Calculated properties

scheelite-type LuAsO4, at the lattice parameters of LuVO4 | DFT-r2SCAN | lowest zone-center optical phonon frequency (negative if imaginary): 118.8 cm^-1 | average ε_∞: 3.787 | mean long-wavelength refractive index: 1.946 | optical birefringence (extraordinary minus ordinary): -0.049
IrAgCu2 (space group Pmm2) | DFT-PBEsol | lowest zone-center optical phonon frequency (negative if imaginary): 69.82 cm^-1 | electron-phonon mass enhancement parameter λ: 0.508 | electron mean free path λ (300 K): 5.934 nm
Ag5Sn (space group C2, monoclinic), -3% (100) biaxial strain, out-of-plane dimension fixed | vdW-DF3-opt2 | density of states within about 0.2 eV of the Fermi energy: 0.267 states/eV per atom
BaAuIn3 (space group I4mm) | LDA (VWN) | theoretical VBM–CBM gap: 0.0 eV